Relaxed structures from a DFT study of Er on Y's site in YAl3N4 (Cm)

They can include metastable forms and reference structures, such as a clean host or a free molecule. Learned potentials proposed many of the starting structures, and made any amorphous part.

A periodic cell (Al27ErN36Y8, charge +1, net moment 1 μB), relaxed in DD-RSH-CAM with forces of up to 0.15 eV/Å left:
72
Lattice="0 -9.8123 0 9.1326 0 5.0285 -8.6343 -4.9061 5.0669" pbc="T T T"
Y 0.113 -2.983 0.215
N 1.218 -1.19 0.969
N -0.006 -8.036 1.262
N 0.176 -4.768 1.363
Al 1.674 -8.171 2.02
Al 1.871 -4.952 2.113
Al 2.276 -1.79 2.266
Al -1.6 -11.394 2.413
Al -1.338 -4.879 2.446
Al -1.391 -8.116 2.455
N -1.219 -9.829 3.362
N -1.205 -3.169 3.357
N 4.773 -8.186 3.492
N -1.283 -6.499 3.483
N 4.763 -4.979 3.478
N 4.738 -1.708 3.453
N 1.211 -8.201 3.886
N 7.016 -0.018 3.898
N -4.636 -9.827 4.001
N -4.732 -6.561 3.969
N 1.26 -4.932 3.961
N -4.685 -3.345 3.997
N 7.312 -3.308 4.026
N 1.4 -1.667 3.95
Al 0.406 -9.86 4.399
Al -5.701 -4.956 4.391
Al 0.42 -3.254 4.42
Al -5.535 -11.49 4.472
Al -5.565 -8.212 4.5
Al 0.349 -6.56 4.463
Al 6.359 -4.918 4.498
Al 6.317 -8.064 4.585
Al 6.374 -1.761 4.602
Er 8.99 -9.714 4.996
Y 3.147 -8.177 4.969
Y 3.199 -4.935 5.03
Y -2.715 -3.322 5.021
Y 3.303 -11.443 5.144
Y -2.674 -9.831 5.058
Y -2.805 -6.574 5.088
N -6.322 -4.992 6.255
N -2.59 -11.501 6.364
N 3.294 -9.736 6.388
N -2.503 -8.212 6.416
N 3.318 -6.579 6.367
N -2.424 -4.934 6.354
N 3.318 -3.329 6.385
N -5.854 -11.516 6.541
N 5.815 -11.459 6.538
N 0.085 -9.852 6.483
N 0.141 -6.603 6.494
N 6.007 -4.92 6.531
N 0.102 -3.258 6.451
N -5.661 -8.313 6.607
N 5.986 -8.163 6.551
Al -0.703 -4.939 7.034
Al -0.882 -11.473 7.119
Al 5 -6.549 7.145
Al 4.96 -9.755 7.168
Al -0.813 -8.21 7.177
Al 4.976 -3.344 7.168
Al -4.031 -11.5 7.517
Al 1.828 -9.811 7.498
Al 1.851 -6.59 7.496
Al 1.825 -3.268 7.453
Al -3.934 -8.287 7.556
Al -3.265 -4.934 7.939
N 2.006 -11.467 8.447
N 1.822 -4.901 8.385
N 1.911 -8.224 8.553
N -1.396 -11.449 9.016
Y 0.531 -11.272 10.047
